{"compound": "ScInN2", "space_group": "Pmn21", "system": "+0.8% uniaxial strain along [001]", "method": "LDA", "me* [m₀]": 0.36}
{"compound": "rhombohedral CaO2Zn", "space_group": "R-3m, no. 166", "method": "PBEsol", "remark": "without LO-TO splitting", "highest optical phonon frequency at Γ [cm-1]": 494}
{"compound": "orthorhombic C2VW", "space_group": "Pmm2, no. 25", "system": "(001) biaxial strain, ε = +2%", "method": "revTPSS", "computed electronic band gap [eV]": 0.0}
{"compound": "AgGaSeTe", "space_group": "Cm", "method": "LDA", "enthalpy of formation [eV atom⁻¹]": -0.1}
{"compound": "hexagonal AsB", "space_group": "P63/mmc, no. 194", "system": "(0001) biaxial strain, ε = -0.5%", "method": "r2SCAN+rVV10", "strain energy [meV atom⁻¹]": 1.391, "average in-plane stress (tensile positive) [GPa]": -2.372}
{"compound": "orthorhombic MnNiPdPt", "space_group": "Pmmm, no. 47", "system": "+3.6% shear, axes [001] and [100]", "method": "LDA", "average DOS within approximately ±0.2 eV of the Fermi level [states/eV per atom]": 1.095, "mean Fermi speed [10⁵ m/s]": 2.819, "spin polarization near the Fermi level [%]": 19.00, "maximum spin magnetic moment on a single atom [μB]": 3.293}
{"compound": "trigonal Al5GaN6", "space_group": "P31m, no. 157", "system": "(11-20) biaxial strain, ε∥ = +2%, ε⊥ = 0", "method": "PBE", "remark": "without LO-TO splitting", "highest optical phonon frequency at Γ [cm-1]": 672}
{"compound": "rhombohedral CdMgO6Sn2", "space_group": "R3, no. 146", "system": "(0001) biaxial strain, ε = +3%", "method": "MACE-MPA-0 (machine-learned potential)", "average volume per atom [A^3/atom]": 13}
{"compound": "trigonal AlCu2GaO4", "space_group": "P-3m1, no. 164", "system": "(0001) biaxial strain, ε = -3%", "method": "WC", "remark": "doubtful", "mh* (harmonic average over directions) [m₀]": 1.839}
{"compound": "Al4PSb3", "space_group": "Pmm2", "system": "+1% biaxial strain in the (001) plane", "method": "revPBE+D3", "remark": "doubtful", "mh* (harmonic average over directions) [m₀]": 0.356}
{"compound": "orthorhombic CoFe2Mn", "space_group": "Cmmm, no. 65", "system": "(100) biaxial strain, ε = +1.5%", "method": "PET-OMat-S (machine-learned potential)", "average volume per atom [A^3/atom]": 11}
{"compound": "cubic ordered NaBr0.75Cl0.25", "space_group": "Pm-3m, no. 221", "system": "(001) biaxial strain, ε = +1%", "method": "PBEsol", "computed electronic band gap [eV]": 4.2}
{"compound": "monoclinic O3SnZn", "space_group": "P2/c, no. 13", "system": "(001) biaxial strain, ε = -1%", "method": "PBE", "remark": "without LO-TO splitting", "highest optical phonon frequency at Γ [cm-1]": 664}
{"compound": "BaO2Sn", "system": "sheet", "method": "HSE06", "computed Eg^dir [eV]": 1.672}
{"compound": "fluorite-type CoSi2", "system": "(110) biaxial strain, ε = -1.6%", "method": "LDA", "remark": "without LO-TO splitting", "highest optical phonon frequency at Γ [cm-1]": 372}
{"compound": "cubic PdSnTh", "space_group": "F-43m, no. 216", "method": "HSE06", "computed electronic band gap [eV]": 0.5}